DFT results

When an O vacancy holding one H in amorphous In-Si oxide (In:Si = 14:1) (mean over sites) is calculated with HSE06 (remark: a learned potential made the glass; not checked against measurements; only 6 of 12 sites gave a value), the reaction energy per H of filling the vacancy from H2 gas (negative if favourable) (charge 0 when empty and +1 when filled, Fermi level at the conduction band minimum) is -0.57 eV.